Simulation summary

* PbPdF4 (space group I4/mcm): r²SCAN C11 86.7 GPa, C12 67.8 GPa, C13 65.8 GPa, C33 111 GPa, C44 20.4 GPa, C66 26.5 GPa
* ordered VI0.5Cl2.5 (space group No. 1): r2SCAN+U+rVV10 ΔE_f -1.30 eV/atom
* Er3Fe2Ge3 (space group No. 63): r²SCAN electron occupation of the 5d subshell per erbium atom 2.2, DOS-weighted average of E − E_F over occupied Er 5d states -2.48 eV, electron occupation of the 3d subshell per iron atom 6.7, DOS-weighted average of E − E_F over occupied Fe 3d states -2.67 eV, electron occupation of the 4s subshell per germanium atom 1.4, DOS-weighted average of E − E_F over occupied Ge 4s states -9.05 eV
* AgAlGe2O6 (space group No. 15): HSE computed bandgap 3.24 eV
* NiVSbO6 (space group No. 163): r2SCAN+U mean Ni Bader volume 9.4 Å³, mean V Bader volume 6.1 Å³, mean Sb Bader volume 8.8 Å³, mean O Bader volume 11.9 Å³
* CdHfGeO5 (space group No. 15): r²SCAN V_zz at the Cd nucleus 16.6 ×10²¹ V/m², EFG asymmetry parameter η at the Cd site 0.79, V_zz at the Hf nucleus -21.7 ×10²¹ V/m², EFG asymmetry parameter η at the Hf site 0.64, absolute value of the nuclear quadrupole coupling constant of hafnium 1765 MHz, highest pure quadrupole resonance frequency of hafnium 362 MHz
* Ce2Te4O11 (space group No. 15): r2SCAN+U magnetization 0.087 T
* CaCoGa3 (space group C2/m): r²SCAN mean Bader effective charge Q_B of Ca 1.34 e, mean Bader effective charge Q_B of Co -0.52 e, mean Bader effective charge Q_B of Ga -0.27 e
* Pd3Pt3Al2 (space group Pmmm): r²SCAN CIELAB lightness 84, redness (a*) -3, CIELAB b* 3, colour coordinate C* (CIELAB) 4
* AuScSnTe3 (space group No. 11): r2SCAN+rVV10 bulk modulus 34 GPa
* Ta4Nb4Mo3 (space group No. 12): r²SCAN imaginary dielectric function ε_2 (interband only) at 3 eV 19, imaginary dielectric function ε_2 (interband only) at 5 eV 19
* C44H26 (space group No. 2): r2SCAN+rVV10 C–H nearest-neighbor distance 1.08 Å, closest C–C contact distance 1.36 Å
* Y4P2SeS (space group P2/m): r²SCAN Drude plasma frequency 4.58 eV, rms Fermi velocity ⟨v_F²⟩^(1/2) 7.51 ×10⁵ m/s, ρ·λ 18.4 ×10⁻¹⁶ Ω m², minimum plasma frequency 4.09 eV, maximum plasma frequency 4.91 eV, resistivity scaling figure of merit ρλ for the best axis 16.3 ×10⁻¹⁶ Ω m²
* AgCu2SnSe4 (space group No. 121): r²SCAN ΔE_f -0.30 eV/atom
* Cu2F5 (space group No. 2): r²SCAN ΔE_hull 17 meV per atom, energy of cohesion 3.46 eV/atom, ρ_calc 4.49 g/cm^3
* Ba2BiAlS5 (space group No. 62): r2SCAN+rVV10 C44 34.1 GPa, C55 18.7 GPa, C66 19.0 GPa